First-principles data

| Formula | Symmetry | System | Theory | Remark | Static k value | experimental value |
|---|---|---|---|---|---|---|
| rhombohedral Ba2AsCl | R-3m, rhombohedral | cell parameters taken from Ba2PCl | PBEsol | doubtful | 16.8 | - |
| tetragonal CsNaSe (cesium sodium selenide) | P4/nmm, tetragonal | - | r2SCAN | - | 8.2 | - |
| CsNaS | P-6m2 | - | PBEsol | - | 12.4 | - |
| Be3ZnSeTe3 | R3m | - | PBEsol | - | 9.4 | - |
| TiO2 | Pna21 | - | r2SCAN | - | 6.8 | TiO2 (rutile, P42/mnm): static permittivity 100 (298 K) |
| InAl4P5 | R3m | - | PBEsol | - | 11.1 | - |
| RbMgSb | P4/nmm | at 1 GPa | PBEsol | doubtful | 11.7 | - |
| tetragonal Na4RbCs3Se2Te2 | I4mm, tetragonal | - | r2SCAN | - | 8.3 | - |
| SrCu2O2 | I41/amd | +1.6% uniaxial strain along [110] | PBEsol | - | 15.4 | - |
| ZnSiN2 | I-42d | +1% biaxial strain in the (110) plane | PBEsol | - | 9.9 | - |
| trigonal Na6OTe2 | P-3m1, trigonal | - | r2SCAN | - | 11.3 | - |
| triclinic InBiTa2O8 (indium bismuth tantalum oxide) | P-1, triclinic | - | r2SCAN | - | 38.7 | - |
| cubic ZrPdGe (zirconium palladium germanide) | F-43m, cubic | cell parameters taken from TiPdGe | PBEsol | doubtful | 20.6 | - |
| NiAs-type magnesium telluride | - | +1% (0001) biaxial strain | AM05 | - | 19.7 | unstrained MgTe (β, wurtzite, P63mc): static permittivity 6.1 |
| tetragonal ZrHfGe2O8 | I-4m2, tetragonal | -3% (100) biaxial strain | PBEsol | - | 13.5 | - |
| monoclinic Sc2In2YN5 (scandium indium yttrium nitride) | C2/m, monoclinic | - | PBEsol | - | 46.8 | - |
| tetragonal Ca4Bi2O (calcium bismuth oxide) | I4/mmm, tetragonal | +3% shear, axes [100] and [001] | r²SCAN+D3(BJ)-ATM | - | 25.9 | - |
| tetragonal Cs2GeF2Cl4 | I4/mmm, tetragonal | at 1 GPa | r2SCAN | - | 5.3 | - |
| tetragonal ZrTiPt2Si2 (zirconium titanium platinum silicide) | P-4m2, tetragonal | -2.4% (100) biaxial strain | r2SCAN | doubtful | 20.2 | - |
| Ga5P3As2 | Cm | at 3 GPa | r2SCAN | - | 11.7 | - |
| tetragonal LiCuSc2Se4 (lithium copper scandium selenide) | I-42m, tetragonal | - | r²SCAN+D3(BJ)-ATM | - | 8.9 | - |
| monoclinic VRbOCl4 | C2, monoclinic | - | PBEsol | doubtful | 7.1 | - |
| SrIn2PbCl6 | R3 | on the lattice of CaIn2PbCl6 | r2SCAN | - | 16.6 | - |
| cubic CaGeO3 perovskite | Pm-3m | - | AM05 | doubtful | 79.5 | CaGeO3 (phase not stated): static permittivity 8.9 (ceramic, at 10 GHz) |